DFT results

Calculations on PaC₂ (protactinium dicarbide) (I4/mmm) with DFT-r2SCAN yield a volume of 13.3 Å³ per atom. With r²SCAN+rVV10, we obtain for Br₆Ca₃Cl₂Na₂ (R3̄m) a volume of 31.6 Å³ per atom. With DFT-r2SCAN, we obtain for AgHfZn₁₄ (Amm2) a volume of 15.2 Å³ per atom. With DFT-r2SCAN, we obtain for Pt2AuGa (P4/mmm) a volume of 15.5 Å³ per atom.